Simulation summary

With DFT-r2SCAN, we obtain for a substrate-free layer, 0.69 nm thick, parallel to the (100) plane of niobium arsenide (space group I41md) (slab of 4 atomic layers, ordered F adlayer (2.4 atoms/nm²) on the top surface, 300 K, transport along [010], projected onto atomic spheres) (remark: a slightly lower magnetic state may exist) a proportion of the total ballistic conductance G_bal in the fluorine adlayer of 0.5 %, a layer-resolved ballistic conductance fraction (layer 1 from the top, mixed Nb–As plane) of 21.2 %, a layer-resolved ballistic conductance fraction (layer 2 from the top, mixed Nb–As plane) of 21.9 %, a layer-resolved ballistic conductance fraction (layer 3 from the top, mixed Nb–As plane) of 23.6 % and a layer-resolved ballistic conductance fraction (layer 4 from the top, mixed Nb–As plane) of 32.8 %.
With r²SCAN molecular dynamics, we obtain for the recoil ejection of HfF from the surface of F-substituted a-HfO2 that started with 6.7 OH per nm², with 0.8 F per nm² replacing OH (outward-normal kick to HfF (6× Hf-O surface bonds, Hf at −1.67 Å relative to the highest atom), 1.19 nm² cell area, 0 K, one trajectory, 15.4 eV recoil, fragment comprising the kicked atoms and ligands that remained bound to them, less any that dissociated) (remark: may be off, as the trajectory didn't conserve energy well; a learned potential made the glass) a sphere-projected magnetic moment of the leaving fragment at 13.3 fs of 0.00 μ_B, a sphere-projected magnetic moment of the leaving fragment at 28.3 fs of 0.00 μ_B, a sphere-projected magnetic moment of the leaving fragment at 44.8 fs of 0.00 μ_B, a sphere-projected magnetic moment of the leaving fragment at 64.3 fs of 0.00 μ_B, a sphere-projected magnetic moment of the leaving fragment at 82.3 fs of 0.00 μ_B and a sphere-projected magnetic moment of the leaving fragment at 107.8 fs of 0.00 μ_B.
Calculations on the pre-reactive complex for the protonolysis reaction W(NH2)2F4 + NH3 → W(NH2)3F3 + HF in the gas phase (singlet state) with r²SCAN-D4//ωB97X-D3(BJ) (remark: not checked against measurements) yield a relative enthalpy at 298 K (vs. separated reactants) of -57.4 kJ/mol.
Calculations on the reaction Ru(C2H5)Cp(CO)2* + H* → Ru(C2H5)(CO)2* + CpH* on Ru(10-11) with rev-vdW-DF2 (remark: this method puts whole depositions too far uphill) yield a ΔE_rxn (species adsorbed separately) of -0.85 eV.
Calculations on the reaction SiF4* → SiF3* + F* on Pt(111) with harmonic transition-state theory on r²SCAN+rVV10//rev-vdW-DF2 (remark: the same calculation in rev-vdW-DF2 missed its lab check on barriers) yield a lg(k_fwd/s⁻¹) at 200 °C of 1.2, a lg(k_fwd/s⁻¹) at 300 °C of 3.0, a lg(k_fwd/s⁻¹) at 400 °C of 4.3, a common logarithm of the rate constant of the back reaction in s⁻¹ per site, at 300 °C and unit coverages of 10.8 and a log10 of the reaction probability per gas-surface collision at 300 °C of -9.1.
With rev-vdW-DF2//r²SCAN+rVV10, we obtain for the reaction N2H4(g) → NH2* + NH2* (dissociative adsorption; NH2 goes to the N atom and NH2 to the In atom) at two top atoms that face each other across a trough (bare In and bare N) on InN(10-10) clean surface (1.61 nm² supercell) (remark: not checked against measurements) an adsorption energy before reaction, E(adsorbed) − E(separated) of -1.74 eV and an overall reaction energy, from the separated reactants to the product of -1.82 eV.
Calculations on the band of the O-H stretch of hydrogen-bonded OH bonded to Mo (one mode per cell) at the reacting site before the step O-MoCl3(OH)* + H2O → O-MoCl2(OH)2* + HCl (earlier: MoCl5 binds at O-H and loses Cl as HCl, then H2O replaces the grafted group's Cl with OH, releasing HCl) on α-cristobalite SiO2(101) with 4.9 single silanols per nm² (1.6 nm² cell) with r²SCAN+rVV10 (remark: such values missed their lab check in r2SCAN+rVV10) yield a harmonic frequency of 3057 cm^-1 and a harmonic frequency of the deuterated isotopologue (D replacing H) of 2229 cm^-1.
Calculations on P42/nmc tetragonal HfO2 containing 12.5% yttrium and 6.25% molybdenum on the metal sites (zero external stress, random alloy modelled by one Hf26Y4Mo2O64 SQS) with r²SCAN+rVV10 (remark: the tetragonal cell is distorted, and is tetragonal only on average) yield a mean Y charge state from Bader partitioning, positive for electron loss of 2.26 e, a mean Hf charge state from Bader partitioning, positive for electron loss of 2.74 e, a mean Mo charge state from Bader partitioning, positive for electron loss of 2.85 e and a mean O charge state from Bader partitioning, positive for electron loss of -1.34 e.
With DFT-r2SCAN, we obtain for an O atom (bonded to 1 Ga and 2 Zn; 2.69 Å from the defect) at interstitial H (charge -1; as H on metal; nearest metals Zn at 1.6 Å, Zn at 1.6 Å, Ga at 3.0 Å, Zn at 3.5 Å and Zn at 3.6 Å) in amorphous Ga-Zn oxide (Ga:Zn = 1:2) (remark: not checked against measurements; a learned potential made the glass; usually not the lowest form at this charge; includes a lasting rearrangement of the glass; without the cell's charged background, about 0.2 eV higher per unit of positive charge; with the core hole its sign may differ) an initial-state ΔBE(O 1s) vs. the O mean in the defect-free film of -0.30 eV and an initial-state oxygen 1s core-electron binding energy minus that of the same atom without the defect of 0.12 eV.
With RPBE//rev-vdW-DF2, we obtain for the reaction Mo(cyclo[CCHCHCHCH])(Cp)* → Mo(Cp)* + cyclo[CCHCHCHCH]* on Mo/Si-terminated tetragonal MoSi2(110) (remark: an adsorbate's ring lies on the surface, and has nearly left its metal; the saddle has no imaginary mode on a rigid slab) an energy barrier for the surface reaction from the adsorbed initial state of 0.85 eV.
Calculations on gaseous ZnMe(Me-amd) (name: (N,N'-dimethylacetamidinato)(methyl)zinc) with binary-encounter-Bethe (BEB) theory on G0W0 levels//ωB97X-D3(BJ) (remark: this method missed its lab check) yield a maximum total ionisation cross section by electron impact of 21.5 Å².
With HSE06 ΔSCF on r²SCAN+rVV10 geometries, we obtain for a C atom (in CH3Ga; bonded to 3 H and Ga) of reacted GaMe3 (split into CH3Ga (on Ga and N) and 2 × CH3 (on Ga)) on clean GaN(10-10) (coverage = 1.01/nm2) (remark: its lab check passed, but had no case like this; other products may be lower) a C 1s binding energy (referenced to the vacuum level of the adsorbate-free surface, calibrated to one measured line) of 289.77 eV.
Calculations on the aluminum–yttrium complex (Al_Ti–Y_Ti) in anatase titania (space group I41/amd) (charge -1, spin 1/2, about Cs symmetry, nucleus: O with 1 Al at 2.03 Å, 1 Ti at 2.16 Å and 1 Y at 2.34 Å, with the most spin) with DFT-HSE06 (remark: this charge is never the stable one) yield an isotropic hyperfine interaction with the oxygen-17 nucleus of -49.8 MHz, a ¹⁷O dipolar hyperfine coupling T (A∥ = a_iso + 2T) of -131 MHz, an electric quadrupole interaction constant eQV_zz/h of O-17 of -14.9 MHz, an asymmetry parameter η of 0.33, an atomic spin population (Voronoi partitioning) of 0.900 electrons and a spin-up minus spin-down s occupation in the atom's PAW sphere of 0.013 electrons.
With optB88-vdW//rev-vdW-DF2, we obtain for the bond-breaking step SiF2N(CH3)2* → N(CH3)2* + SiF2* on C54-TiSi2(131) (a < b < c) terminated in Si/Ti (remark: not checked against measurements) a ΔE_rxn (species adsorbed separately) of 0.26 eV.
With DFT-PBEsol, we obtain for ZrO2 (space group P21/c) (baddeleyite structure, axes a < b < c, β = 99°, in tension along [001], other stresses relaxed) (remark: not checked against measurements; the functionals may not fail in the same way) an ε_eng at peak tensile stress of 9.4 %.
Calculations on the aqueous cleavage of the Ge-Si bond of Ge(SiH3)(OH)F-SiH3 (a cluster model of SiGe) by HF (3 further explicit waters, etchant at 1 mol/L, an alternative to the lowest path found, associative path) with ωB97M-V/SMD//B3LYP-D4 (remark: this method missed its lab check; ωB97M-V's barriers for Ge and SiGe are far above those from measured etch rates) yield a ΔG‡ at 25 °C (maximum rise in G from the reactants or any prior minimum) of 159.0 kJ/mol.
Calculations on O migration (outward) at ZrSi2(021) (Si termination) (axes c < a < b, 1.6 O atoms/nm², from its most stable site 2.58 to 5.16 Å deep to that up to 2.58 Å deep) with BEEF-vdW on rescaled rev-vdW-DF2 geometries (remark: not checked against measurements; not the effective barrier, as the route passes a lower minimum that would trap the atom) yield an energy of the saddle point relative to the starting site, without zero-point energy of 0.66 eV.
With r²SCAN+rVV10, we obtain for a C atom (bonded to 2 H, N and C; one of 2 alike) of intact adsorbed HNEt2 on Ir(111), with a quarter layer of O in fcc hollows (2×2) (coverage 0.98 per nm²) a bonded C–H distance of 1.09 Å, a bonded C–N distance of 1.49 Å, a C–C bond length of 1.52 Å and a vertical offset Δz from the highest non-H atom of the pre-adsorption surface of 1.8 Å.
With ωB97X-D3(BJ), we obtain for the transition state of the gas-phase oxidative addition RhCl(PF3) + HF → RhHClF(PF3) (triplet path) a r(F–H) for the bond being broken of 1.49 Å, a Mayer bond order of the breaking F–H bond of 0.21, a length of the forming Rh–F bond of 2.04 Å, a forming-bond Rh-F Mayer BO of 0.52, a length of the forming Rh–H bond of 1.53 Å and a forming-bond Rh-H Mayer BO of 0.71.
Calculations on Na on C's site in 3C-SiC (space group F-43m) (charge +3, Na relaxed off the site) with PBEsol (partly with r²SCAN force constants) + T-matrix (remark: not checked against measurements; the defect's scattering is probably a little low; a charged defect's resonance can depend on the cell's size; from a small supercell, whose images affect the defect strongly; rough, as a distortion around the defect is nearly unstable) yield a frequency of the lowest phonon-scattering resonance, sharp or broad, determined from scattering phase shifts of 2.2 THz.
With r²SCAN+rVV10, we obtain for Ru(EtCp)2 adsorbed on hydroxylated β-Ga2O3(010), with 5.8 terminal OH and 5.8 bridging OH per nm² (associative (non-dissociative) adsorption at 0.73 nm⁻²) a shortest nonbonded Ru···H distance between adsorbate Ru and surface H of 2.88 Å and a largest Ru-C bond length change, adsorbed minus free molecule of 0.012 Å.
With DFT-HSE06, we obtain for a Si atom (bonded to 2 O at 1.61 to 1.62 Å, 1 Cl at 2.04 Å and 1 Si at 2.36 Å; bonded to the added Cl; 0.8 Å into the Si from the interface) at a regular Si-Si bond with added Cl (charge 0; spin moment 1 μB; 1.0 Å into the Si from the interface) in a stack of model 2 of the SiO2/Si(001) interface (remark: one small model of the interface; the named bond stays whole, and another breaks) an IAO-derived net atomic charge q(Si) in the ground state of 1.22 e.
With HSE06-D3(BJ)//r²SCAN+rVV10, we obtain for the reaction O-H* + NbF5 → O-NbF4* + HF (first ligand exchange) on hydroxylated α-Al2O3(0001) surface bearing 15.3 bridging OH per nm² (cell area 1.37 nm²) (remark: not checked against measurements; includes a rearrangement of the surface; other bonds change too) an E(pre-reaction complex) − E(surface) − E(gas-phase reactant) of -1.90 eV.
Calculations on the gas-phase protolysis SiH2ClN(CH3)2 + HCl → SiHCl2N(CH3)2 + H2 with PW6B95-D3(BJ)//ωB97X-D3(BJ) (remark: the same calculation in ωB97M-V missed its lab check on activation energies) yield an enthalpy barrier at 298 K with respect to the free reactants on the singlet potential energy surface of 118.3 kJ/mol.
With DD-r²SCAN, we obtain for the yttrium–vacancy complex (Y_Ca–v_F) in calcium fluoride (space group Fm-3m) (energetically preferred configuration in each charge state) (remark: the supercell may bias an open shell's anisotropy; not checked against measurements) a change in formation energy per unit tensile biaxial strain in the (001) plane for charge state +1 with the Fermi level at the valence band maximum of -5 meV/% and a strain derivative of the defect formation energy under uniaxial tension along [110], charge state +1, Fermi level at the VBM of -1 meV/%.
With ωB97M-V/SMD//B3LYP-D4 with 12 explicit outer waters, we obtain for [Sn(OH)6]²⁻(aq) + C2H5NO2(aq) ⇌ [Sn(C2H4NO2)(OH)5]²⁻(aq) + H2O (ligand, in any protonation state: glycinate) (remark: not checked against measurements, and ωB97M-V/SMD's mean absolute error on binding constants is 2.5 log units) a log K at 25 °C of 1.1 and a standard-state reaction Gibbs free energy (25 °C) of -6.2 kJ/mol.
With ωB97X-D3(BJ), we obtain for the reactant complex of the gas-phase abstraction Cu(iPr-amd) + NH2 → Cu(CH3CH(CH2)NC(CH3)NCH(CH3)CH3) + NH3 (doublet; iPr-amd: N,N'-diisopropylacetamidinate) a S − S(separated reactants) at 298 K and 1 bar of -144.5 J/(mol K), a r_Cu–N (extra reactant–reactant bond) of 1.79 Å, a bond order (Mayer) of the additional Cu···N bonding interaction between the reactants of 1.09, a sum of Hirshfeld atomic charges Σq over the fragment from reactant 1 of 0.25 e and an integrated spin density on the atoms of reactant 1 of 0.69.
With DFT-r2SCAN, we obtain for an O atom (bonded to 2 Ga and 2 Zn; 3.30 Å from the defect) at interstitial H (charge +1; as a hydroxyl; nearest metals Ga at 2.4 Å, Ga at 2.5 Å, Zn at 2.5 Å, Ga at 2.6 Å and Ga at 3.4 Å) in Ga-Zn-O in the amorphous phase (Ga:Zn at. ratio 2:1) (remark: not checked against measurements; a learned potential made the glass; includes a lasting rearrangement of the glass; without the cell's charged background, about 0.2 eV higher per unit of positive charge; with the core hole its sign may differ) an initial-state ΔBE(O 1s) vs. the O mean in the defect-free film of -0.10 eV and an initial-state oxygen 1s core-electron binding energy minus that of the same atom without the defect of 0.04 eV.
Calculations on B on Si's site near the interface of nitrided SiO2 on the polar faces of 4H-SiC (3.7 Å into the 4H-SiC from interface 1, the Si face, (0001), of 4H-SiC against nitrided SiO2) with DFT-r2SCAN (remark: one site in one model; shallow levels aren't counted) yield a favored charge state with the Fermi energy at the 4H-SiC VBM of 0.00 e and a q at EF = E_CBM (4H-SiC) of -1 e.
Calculations on a single Bi adatom on clean NiSi(010) (Pnma setting with b as the shortest axis) with transition-state theory on RPBE with r²SCAN+rVV10's prefactor (remark: the same calculation in r2SCAN+rVV10 missed its lab check on barriers; the thin slab distorts; the surface is metastable, as it has a lower form) yield a per-path rate constant for hopping in the direction with the second-lowest barrier at 25 °C of 27 s⁻¹, a per-path rate constant for hopping in the direction with the second-lowest barrier at 100 °C of 3900 s⁻¹, a per-path rate constant for hopping in the direction with the second-lowest barrier at 250 °C of 1.1e+06 s⁻¹ and a per-path rate constant for hopping in the direction with the second-lowest barrier at 400 °C of 2.6e+07 s⁻¹.
With r²SCAN+rVV10, we obtain for Ga-doped rock-salt MgO with 2 Mg vacancies (4 Ga for Mg in 16 formula units) (lowest-energy configuration found, zero stress, space group C2/m, pseudocubic axes with a ≤ b ≤ c) (remark: this method missed its lab check) a soft-mode frequency ωs in the a direction of 337 cm^-1, an ω_soft (E ∥ b) of 366 cm^-1, a soft-mode frequency along the c axis of 151 cm^-1, a fraction of the a-axis ionic permittivity due to the soft mode of 0.21, a relative contribution of the soft mode to the lattice dielectric constant along b of 0.15 and a c-axis soft-mode contribution normalized to the c-axis ionic dielectric constant of 0.48.
Calculations on the band of the Mo-N stretch of NH2 bonded to Mo and N (mixed with the skeletal bend at NH bonded to two Mo and N; antisymmetric Mo-N stretch of NH bonded to two Mo and N; one mode per cell) at the reacting site after the step N2H4 → NHNH2* + H* (N2H4 dissociates at a bond to H) on uncovered (110) face of molybdenum (1.1 nm² surface cell) with r²SCAN+rVV10 (remark: the product may have lower forms) yield an average length of the stretching bonds of 2.274 Å, a Cartesian interatomic force constant along the bond of 5.1 eV/Å² and a weight of the assigned motion in the band of 29 %.